Calculations on Ag3Al4Ni6Rh3 [Cm] with MACE-MPA-0 (machine-learned potential) yield a lowest Γ-point phonon frequency excluding acoustic modes (imaginary reported as negative) of 71.54 cm-1. With MACE-MPA-0 (machine-learned potential), we obtain for As2Ga5N2P [R3m] a lowest Γ-point phonon frequency excluding acoustic modes (imaginary reported as negative) of 47.90 cm-1. Calculations on Ga3In5Se4Te4 [P3m1] with MACE-MPA-0+D3(BJ) (machine-learned potential) yield a lowest Γ-point phonon frequency excluding acoustic modes (imaginary reported as negative) of 10.81 cm-1. Calculations on CdMgO4Zn2 [Pm] (-1% (010) biaxial strain) with DFT (PBEsol) yield a lowest Γ-point phonon frequency excluding acoustic modes (imaginary reported as negative) of 67.78 cm-1. With DFT (PBEsol), we obtain for H4NiTl2 [I4/mmm] a lowest Γ-point phonon frequency excluding acoustic modes (imaginary reported as negative) of -92.01 cm-1. With PET-OMAD-S (machine-learned potential), we obtain for Nb15Ti [Pm-3m] a lowest Γ-point phonon frequency excluding acoustic modes (imaginary reported as negative) of 99.22 cm-1. With DFT (PBEsol), we obtain for CoFe5Pt4 [P4/mmm] a lowest Γ-point phonon frequency excluding acoustic modes (imaginary reported as negative) of 48.02 cm-1. With SevenNet-0 (machine-learned potential), we obtain for silver copper sulfide [Cmcm] (-3% (001) biaxial strain) a lowest Γ-point phonon frequency excluding acoustic modes (imaginary reported as negative) of 26.60 cm-1. Calculations on Cd3Ir2Sc3 [P-62m] with DFT (PBEsol) yield a lowest Γ-point phonon frequency excluding acoustic modes (imaginary reported as negative) of 70.67 cm-1. Calculations on Cr5Mn3 [Im-3m] with PET-OMat-S (machine-learned potential) yield a lowest Γ-point phonon frequency excluding acoustic modes (imaginary reported as negative) of -60.00 cm-1. Calculations on NpAl3 [Pm-3m] (+4.5% uniaxial strain along [110], other dimensions held) with SevenNet-0 (machine-learned potential) (remark: not the ground state) yield a lowest Γ-point phonon frequency excluding acoustic modes (imaginary reported as negative) of 75.41 cm-1. With SevenNet-l3i5 (machine-learned potential), we obtain for CuPd2Zr3 [Cmmm] (remark: doubtful: it relaxed to a cell whose proportions differ from the given one's by over 8%) a lowest Γ-point phonon frequency excluding acoustic modes (imaginary reported as negative) of -33.98 cm-1. With PET-OMAD-S (machine-learned potential), we obtain for AsIn6N4P [P3m1] a lowest Γ-point phonon frequency excluding acoustic modes (imaginary reported as negative) of 27.58 cm-1. With DFT (PBEsol), we obtain for SbScY [I4/mmm] a lowest Γ-point phonon frequency excluding acoustic modes (imaginary reported as negative) of 82.91 cm-1. Calculations on Sc2MnNi [P4/mmm] with PET-OMat-S (machine-learned potential) yield a lowest Γ-point phonon frequency excluding acoustic modes (imaginary reported as negative) of 142.7 cm-1. Calculations on Ca3Fe2O6 [R-3c] with MACE-MPA-0 (machine-learned potential) yield a lowest Γ-point phonon frequency excluding acoustic modes (imaginary reported as negative) of 123.2 cm-1. Calculations on C12H12N2Te2 [P-1] (at 6 GPa) with r2SCAN+D3(BJ) yield a lowest Γ-point phonon frequency excluding acoustic modes (imaginary reported as negative) of 61.60 cm-1. With DFT (PBEsol), we obtain for PtAgRu6 [P4/mmm] a lowest Γ-point phonon frequency excluding acoustic modes (imaginary reported as negative) of 114.4 cm-1. Calculations on Al3N2P [Cmc21] with DFT (PBEsol) yield a lowest Γ-point phonon frequency excluding acoustic modes (imaginary reported as negative) of 165.9 cm-1. Calculations on CIN [Pmmn] (at 1.5 GPa) with rVV10 yield a lowest Γ-point phonon frequency excluding acoustic modes (imaginary reported as negative) of 60.78 cm-1. With MACE-MPA-0 (machine-learned potential), we obtain for Co3PdSc4 [R-3m] a lowest Γ-point phonon frequency excluding acoustic modes (imaginary reported as negative) of 109.5 cm-1. With PET-MAD-S 1.6+D3(BJ) (machine-learned potential), we obtain for K3AlF6 [R-3] a lowest Γ-point phonon frequency excluding acoustic modes (imaginary reported as negative) of 43.53 cm-1. With PET-OMAD-S (machine-learned potential), we obtain for Zn8Ag [I4/mmm] a lowest Γ-point phonon frequency excluding acoustic modes (imaginary reported as negative) of 77.24 cm-1. With rVV10, we obtain for C2H12Ga2N2 [P21/c] (at 2 GPa) a lowest Γ-point phonon frequency excluding acoustic modes (imaginary reported as negative) of 42.88 cm-1. With SevenNet-0 (machine-learned potential), we obtain for AgIn3Zr4 [P4/mmm] a lowest Γ-point phonon frequency excluding acoustic modes (imaginary reported as negative) of 42.96 cm-1. Calculations on BST50 [Pmm2] with MACE-MPA-0+D3(BJ) (machine-learned potential) yield a lowest Γ-point phonon frequency excluding acoustic modes (imaginary reported as negative) of -56.01 cm-1. With DFT-LDA, we obtain for Co2Ga2IrNi3 [P-4m2] a lowest Γ-point phonon frequency excluding acoustic modes (imaginary reported as negative) of 116.3 cm-1. With HSE06 hybrid DFT, we obtain for CaNiSi2 [P63/mmc] a lowest Γ-point phonon frequency excluding acoustic modes (imaginary reported as negative) of 84.11 cm-1. Calculations on C26H18Se2 [P-1] (at 2 GPa) with rVV10 yield a lowest Γ-point phonon frequency excluding acoustic modes (imaginary reported as negative) of 42.42 cm-1. With DFT (PBEsol), we obtain for fluorite-type nickel disilicide (+1.5% (001) biaxial strain) a lowest Γ-point phonon frequency excluding acoustic modes (imaginary reported as negative) of 301.0 cm-1. With PET-OMat-S (machine-learned potential), we obtain for HfFeCoSi [P4222] a lowest Γ-point phonon frequency excluding acoustic modes (imaginary reported as negative) of 71.71 cm-1. With PET-OMat-S (machine-learned potential), we obtain for MoSiTa [P-62m] a lowest Γ-point phonon frequency excluding acoustic modes (imaginary reported as negative) of 82.27 cm-1.